First-principles data

We ran r2SCAN+rVV10 on the (100) surface of Mg2CdSe3 [Cmc21] and found that its E_surf is 0.53 J/m².

We ran DFT (r2SCAN) on a (130)-oriented surface of BaMg₂Cu [Cmcm] and found that its E_surf is 0.63 J/m².

When a (101)-oriented surface of Nd₄Cu₂O₇ [C2/m] is calculated with r2SCAN+U, the E_surf is 0.91 J/m².

When a (103)-oriented surface of Pd₂InAl [P4/mmm] is calculated with DFT (r2SCAN), the E_surf is 1.21 J/m².

When a (110)-oriented surface of Sc₃SnB [Pm3̄m] is calculated with DFT (r2SCAN), the E_surf is 1.64 J/m².

We ran DFT (r2SCAN) on a (331)-oriented surface of GdRhTe [F4̄3m] (remark: may be polar) and found that its E_surf is 1.09 J/m².

When a (310)-oriented surface of NiNbO₄ [I4₁md] is calculated with DFT (r2SCAN) (remark: may be polar), the E_surf is 1.18 J/m².

When the (001) surface of Ba3ZnIn [Pmc21] is calculated with DFT (r2SCAN), the E_surf is 0.34 J/m².

We ran DFT (r2SCAN) on a (110)-oriented surface of half-Heusler MgCuSb and found that its E_surf is 0.83 J/m².

When a (110)-oriented surface of K₂SnBi [Pbcm] is calculated with DFT (r2SCAN), the E_surf is 0.27 J/m².

We ran r2SCAN+rVV10 on a (110)-oriented surface of Ba₂MgAs₂ [Ibam] and found that its E_surf is 0.70 J/m².

We ran DFT (r2SCAN) on a (101̄)-oriented surface of Hf₂Ni₂P₃ [C2/m] (spin polarization neglected) and found that its E_surf is 1.10 J/m².

When a (301)-oriented surface of La₄InSb₂ [I4̄2d] is calculated with r2SCAN+rVV10, the E_surf is 0.98 J/m².

When the (021) surface of InGaTe3 [Cc] is calculated with DFT (r2SCAN), the E_surf is 0.34 J/m².

We ran DFT (r2SCAN) on a (110)-oriented surface of Si₂ON₂ [Cmc2₁] and found that its E_surf is 2.03 J/m².

We ran r2SCAN+rVV10 on the (116) surface of MgZnSn2As4 [I-4] and found that its E_surf is 0.85 J/m².

When the (111) surface of HfNi4P2 [P42/mnm] (no spin) is calculated with DFT (r2SCAN), the E_surf is 2.06 J/m².

We ran DFT (r2SCAN) on a (100)-oriented surface of MnSn₂O₆ [P4₂/mnm] and found that its E_surf is 1.36 J/m².

We ran r2SCAN+rVV10 on a (111)-oriented surface of CsAuCl₄ [C2/c] and found that its E_surf is 0.14 J/m².

When a (103̄)-oriented surface of GeSb₃Te₆ [P2₁/m] is calculated with r2SCAN+rVV10, the E_surf is 0.22 J/m².

We ran DFT (PBEsol) on the (114) surface of Hg2GeSiAs4 [I-4] and found that its E_surf is 0.53 J/m².

We ran r2SCAN+rVV10 on a (331̄)-oriented surface of Mg₃SeS₂ [Cc] and found that its E_surf is 0.72 J/m².

When a (101̄1)-oriented surface of Nb₃AlC₂ [P6₃/mmc] is calculated with DFT (r2SCAN), the E_surf is 2.36 J/m².

When the (100) surface of TiFeCoAl [F-43m] (no spin) is calculated with r2SCAN+rVV10 (remark: may be polar), the E_surf is 3.71 J/m².

When a (100)-oriented surface of Cu₉In₁₁Se₂₀ [I4̄] is calculated with r2SCAN+rVV10, the E_surf is 0.63 J/m².

We ran DFT (r2SCAN) on a (211)-oriented surface of Sn₂MoO₆ [P4₂/mnm] and found that its E_surf is 0.83 J/m².

When a (101̄0)-oriented surface of Nb₂RuAl₃ [P6₃/mmc] is calculated with DFT (r2SCAN), the E_surf is 1.89 J/m².

We ran DFT (r2SCAN) on a (112̄)-oriented surface of Ir₂BrCl₅ [Cm] and found that its E_surf is 0.37 J/m².

When a (112̄1)-oriented surface of RaCa₂Y₆O₁₂ [P6̄] is calculated with DFT (r2SCAN), the E_surf is 1.24 J/m².

When a (131)-oriented surface of Ca₂Pt₈Si [Amm2] is calculated with DFT (r2SCAN), the E_surf is 1.57 J/m².

When the (10-14) surface of Sc5OsZn4 [R-3m] is calculated with DFT (r2SCAN), the E_surf is 1.51 J/m².

We ran DFT (r2SCAN) on a (1̄11)-oriented surface of TlTeS [P1] and found that its E_surf is 0.15 J/m².